crystal & system & theory & remark & result \\
\hline
clean Cu(111) surface & C atom (bonded to 3 H and C) of intact adsorbed (1,3-cyclohexadiene)(methylcyclopentadienyl)iridium, coverage 0.67 per nm² & RPBE ΔSCF on r2SCAN+rVV10 geometries & its lab check passed, but had no case like this; partly dissociated, with a bond stretched by over 18% & C 1s binding energy (referenced to the Fermi level, calibrated to one measured line) 284.77 eV \\
clean (001)-oriented C54 TiSi2 surface & C atom (bonded to H and 2 C, and to Ti of the surface) of intact adsorbed RuCp2, coverage 0.64 per nm² & r2SCAN ΔSCF on r2SCAN+rVV10 geometries & its lab check passed, but had no case like this; the thin slab distorts; the surface is metastable, as it has a lower form; partly dissociated, with a bond stretched by over 18%; a bond of the surface opens & C 1s binding energy (referenced to the Fermi level, calibrated to one measured line) 283.69 eV \\
bare monoclinic HfO2(-111) & C atom (in C2F3O2; bonded to 3 F and C) of reacted CF3COOH (split into C2F3O2 (on Hf) and H (on O)), coverage 0.76 per nm² & PBEsol ΔSCF on r2SCAN+rVV10 geometries & its lab check passed, but had no case like this; other products may be lower & binding energy Eb of the carbon 1s level with respect to the vacuum level of the surface without adsorbates (calibrated to one measured line) 297.30 eV \\
OH- and H-passivated Si(100)-2×1 (one of each per dimer, OH lining one side of the row and H the other) & C atom (in a molecule with no bond to the surface; bonded to 3 H and C; one of 3 alike) of intact adsorbed NEt3, coverage 0.85 per nm² & r2SCAN ΔSCF on r2SCAN+rVV10 geometries & the surface is metastable, as it has a lower form & binding energy Eb of the carbon 1s level with respect to the vacuum level of the surface without adsorbates (calibrated to one measured line) 289.72 eV \\